Computed values

Within PBEsol on r2SCAN geometries, Mo_Ti substitutional defect in amorphous TiB2 (mean across local environments, one per site) (remark: not checked against measurements; a learned potential made the glass; sites were chosen for an easy hop of the host's atom) is found to have a hopping barrier to a neighbouring vacant Ti site of 2.43 eV.